When gamma-GaSe in R3m is calculated with r²SCAN+rVV10, the electron occupation of the 4s subshell per gallium atom is 1.1, the barycentre of the filled part of the Ga 4s band referenced to the valence band edge E_v is -6.90 eV, the electron occupation of the 4p subshell per gallium atom is 1.8, the electron occupation of the 4p subshell per selenium atom is 4.4 and the barycentre of the filled part of the Se 4p band referenced to the valence band edge E_v is -3.31 eV.

We ran r2SCAN on orthorhombic Ru5AuGa6 in Immm and found that its electron occupation of the 4p subshell per gallium atom is 2.0 and its centre of gravity of the occupied Ga 4p states with respect to the Fermi energy is -4.26 eV.